* Si substituting for Co at the coincidence interface of Si-terminated CoSi2(111) with Ti(0001), most stable site, one antisite atom per 0.86 nm², matched at 7:12 surface cells, rotated by 10.9°, Ti strained by -2.2% and -2.2%: r2SCAN (remark: an idealized interface, with no sites tried inside the Ti; the partner has distorted; the host has moments that may be an artifact; the interface was relaxed in a higher electronic state) d_min(Si-Si) from the antisite atom 2.36 angstrom, d_min(Si-Ti) at the antisite atom 2.50 angstrom, AIM charge of the Si antisite -0.72 e, Si antisite Hirshfeld magnetic moment 0.01 Bohr magnetons, atomic volume of the Si antisite from Voronoi tessellation 13.1 Å3